{"compound": "amorphous In-Ga-O with In:Ga = 1:5", "system": "O atom (bonded to 3 Ga at 1.83 to 1.90 Å), pristine, quenched model 2", "method": "r²SCAN", "remark": "such values missed their lab check; a learned potential made the glass", "¹⁷O C_Q [MHz]": 5.65, "EFG asymmetry parameter η": 0.35}
{"compound": "bare β-Si3N4(0001)", "system": "surface Si atom (bonded to 3 N, and to Cl of the adsorbate; 0.2 Å below the adsorbate-free surface's top heavy atom) beside reacted BCl3 (split into BCl2 (on N and Si) and Cl (on Si)), coverage 0.67 per nm²", "method": "r2SCAN on r2SCAN+rVV10 geometries", "remark": "the surface is metastable, as it has a lower form; other products may be lower", "Si Bader charge (ground state) [e]": 3.04, "Bader charge on core-ionised Si, counting the hole's positive charge [e]": 2.86}
{"compound": "amorphous SiO2 with one OH group to six Si (modelled as Si36O75H6)", "system": "one He atom, at one cell's lowest site, centred 3.2 Å from the nearest atom of the undisturbed glass, closest contacts He to O 3.20 Å and He to O 3.35 Å", "method": "PBE0-D3(BJ) on r2SCAN+rVV10 geometries", "remark": "not checked against measurements; the glass is a bond-switching model", "ΔE_sol (free gas → dissolved state, negative if exothermic) [eV]": -0.06}
{"compound": "a 5-layer stack of MoS2 in AbA CaC BcB CbC BaB stacking", "system": "sites lettered from the bottom, anions in capitals", "method": "HSE06 on r2SCAN+rVV10 geometries", "remark": "not checked against measurements", "theoretical band-gap energy [eV]": 1.51}
{"compound": "interstitial H2O (molecular or as 2 OH) in low-density amorphous InGaZnO4 (ρ = 5.53 g/cm³)", "system": "mean over sites beside voids, Fermi level at the conduction band minimum, against water vapour", "method": "HISS", "remark": "a learned potential made the glass; not checked against measurements, and a related check on crystals missed; without dispersion", "formation energy (charge 0, as two hydroxyls) [eV]": -1.23, "formation energy (charge 0, as a whole molecule) [eV]": -0.78}
{"compound": "hexagonal ScAuGe", "space_group": "P63mc", "system": "relaxed using the r2SCAN functional", "method": "r2SCAN + spin-orbit coupling + Boltzmann transport with a constant mean free path", "remark": "the same calculation in r2SCAN missed its lab check; its Fermi surface is small, so slight doping could change this greatly", "Hall carrier density at 295 K from the absolute value of the average Hall coefficient [×10²² cm⁻³]": 0.172, "μ_H(295 K) per nm of mean free path [cm2/V·s]": 2.31}
{"compound": "ALD surface step BH3* + Cl* → BH2* + HCl* on Mo(110) with 5.3 nm⁻² of preadsorbed Cl", "system": "lateral cell area: 1.12 nm²", "method": "RPBE//rev-vdW-DF2", "remark": "the layer rearranges into a higher form than its reference, and a lower one may exist; an adsorbed state may be short-lived", "E_TS − E(separately adsorbed products) [eV]": 0.47}
{"compound": "intermediate in the aqueous cleavage of the B-F bond of [B(OH)3-F]⁻ by OH⁻", "system": "3 further explicit waters, etchant at 1 mol/L, dissociative path; at this point: with the bond broken and nothing in its place", "method": "ωB97M-V/SMD//B3LYP-D4", "remark": "continuum solvation is poor at so high a charge", "IAO-derived charge of the boron center [e]": 0.94, "leaving F atom charge (IAO) [e]": -0.74}
{"compound": "amorphous form of In2O3", "system": "O atom (bonded to 4 In; 2.60 Å from the defect) at interstitial H (charge -1; as H on metal; nearest metals In at 1.8 Å, In at 2.0 Å, In at 2.2 Å, In at 3.0 Å and In at 3.4 Å)", "method": "r²SCAN", "remark": "such values missed their lab check; a learned potential made the glass; usually not the lowest form at this charge; includes a lasting rearrangement of the glass", "¹⁷O C_Q [MHz]": -1.22, "EFG asymmetry parameter η": 0.87}
{"compound": "splitting of surface-bound AlH2(Me-amd) into AlH2 and Me-amd adsorbates on the (0001) face of ruthenium", "system": "Me-amd: N,N'-dimethylacetamidinate", "method": "RPBE//rev-vdW-DF2", "activation energy from the adsorbed reactant [eV]": 1.36, "E_a,app (from the gas-phase reactant) [eV]": -1.26}
{"compound": "NiSi2(111) slab with one In atom substituted at the Ni site 3.8 Å below its Si-terminated surface", "method": "r2SCAN+rVV10 on rescaled rev-vdW-DF2 geometries", "remark": "the same calculation in rev-vdW-DF2 missed its lab check on pure metals; metastable, as a structure with a displaced host atom lies over 1 eV lower", "substitutional formation energy E_f (μ_In from gaseous InH3 minus 3/2 H2, μ_Ni from ferromagnetic solid Ni) [eV]": 3.53}
{"compound": "bromine adatom on γ-phase TiAl(110) with Al as the outermost layer", "method": "r2SCAN+rVV10//rev-vdW-DF2", "remark": "the same calculation in rev-vdW-DF2 missed its lab check; the slab's lower magnetic state isn't used", "adsorption energy, with more negative values meaning stronger binding [eV]": -3.16, "formation energy with HBr(g) and H2(g) as reference states [eV]": -1.47}
{"compound": "aqueous SiF3-OSi(NH2)3 + HF + H3O⁺ reaction (Si–O cleavage, silicon oxynitride cluster model)", "system": "3 additional explicit water molecules, 1 M preassociated etchant, associative pathway", "method": "B3LYP-D4/C-PCM", "remark": "this method missed its lab check", "Gibbs free energy increase at 25 °C between the two points that define the ωB97M-V barrier [kJ mol⁻¹]": 42.8}
{"compound": "InSb", "space_group": "F-43m", "system": "in tension along [110], other stresses relaxed", "method": "r²SCAN", "remark": "this method missed its lab check", "ideal tensile strength (first maximum of the true stress) [GPa]": 6.92, "ideal strength normalized by Young's modulus": 0.116}
{"compound": "2H-WS2", "system": "C_S center, 2H polytype, at the measured lattice, charge 0, C3v symmetry, local vibrational mode: the 2nd highest of 2", "method": "r²SCAN", "kinetic energy distribution (KED) fraction for the C atom in the defect": 0.93, "fraction of the mode's kinetic energy on a W atom 2.02 Å from the defect's C atom": 0.03, "tilt of the defect C atom's oscillation direction away from the c-axis [deg]": 11}
{"compound": "amorphous In-Zn-O with In:Zn = 1:3", "system": "H atom (neighbours Zn at 1.64 Å (which has 3 O), Zn at 1.68 Å (2 O), Zn at 2.14 Å (4 O); nearest O at 2.50 and 2.55 Å) at an O vacancy holding one H (charge -1; as H on metal; the missing O was bonded to 1 In and 3 Zn; nearest metals Zn at 1.5 Å, Zn at 1.8 Å, In at 2.0 Å, Zn at 2.5 Å and Zn at 3.1 Å)", "method": "r²SCAN", "remark": "such values missed their lab check, which had only other elements; a learned potential made the glass; it may ionize in a larger cell; metals trap two of the electrons, and in HSE06 such forms are almost never as stable as charge +1", "nuclear quadrupole coupling constant C_Q of ²H [MHz]": 0.057, "EFG asymmetry parameter η": 0.80}